| Formula | Symmetry | Method | Result | expt. |
|---|---|---|---|---|
| CaPtH₃ | Pm-3m, cubic | DFT-r2SCAN | heat of formation -0.61 eV per atom | - |
| Cd₂O(OH)₂ | P-3m1, trigonal | DFT-r2SCAN | total magnetic moment per atom 0.00 μB/atom | - |
| GaB₂P₃O₁₂ | I-4, tetragonal | DFT-r2SCAN | heat of formation -2.40 eV per atom | - |
| Pb₄SeBr₆ | Cm, monoclinic | r²SCAN+rVV10 | crystallographic density Dx 6.82 g/cm^3; E_coh per atom 3.14 eV per atom | Pb4SeBr6 (orthorhombic, Imm2): density = 6.84 g/cm³ (experimental, not from X-rays) |
| CdZnTi₂O₆ | R3, rhombohedral | DFT-r2SCAN | total magnetic moment per atom 0.00 μB/atom | - |
| AlTaO₄ | P2/c, monoclinic | DFT-r2SCAN | heat of formation -3.20 eV per atom | - |
| MoReO₆ | Fm-3m, cubic | DFT-r2SCAN | color coordinate difference a* − b* 22 | - |
| LiZnSb | F-43m, cubic | DFT-r2SCAN | mh* along the heaviest direction 0.26 m_0; energy separation to the next band at the valence band maximum 0.00 eV; minimum interband spacing to the next-higher band over near-edge electron states 0.18 eV; smallest energy separation to the next band among states near the valence band maximum 0.00 eV; energy separation between the CBM and the opposite-spin conduction band edge 0.00 eV; energy separation between the VBM and the opposite-spin valence band edge 0.00 eV | - |
| CsNbS₃ | Cmc2₁, orthorhombic | r²SCAN+rVV10 | crystallographic density Dx 3.78 g/cm^3; energy above the convex hull of competing phases -13 meV atom⁻¹; E_coh per atom 4.69 eV per atom | - |
| Mg₂HgAl | P4/mmm, tetragonal | DFT-r2SCAN | cell volume per atom 19.9 A^3/atom | - |
| LiGe₂N₃ | Cmc2₁, orthorhombic | DFT-r2SCAN | cell volume per atom 11.0 A^3/atom | - |
| Na₄Al₃Ge₃O₁₂I | P-43n, cubic | G0W0 with spin-orbit coupling | calculated energy gap 6.60 eV | - |